Computed values

HSE run on RbY2TlS4 (P-6m2), (11-20) surface, 10.0 Å film finished: ⟨dNN⟩ = 2.772 Å, height difference between the highest and lowest nuclei in the film = 9.654 Å, minimum distance between any two atoms = 2.566 Å
r²SCAN run on LaPdGa₂Si (Imm2, #44), (100) slab, 8.4 Å thick layer finished: ⟨dNN⟩ = 2.630 Å, height difference between the highest and lowest nuclei in the film = 6.731 Å, minimum distance between any two atoms = 2.442 Å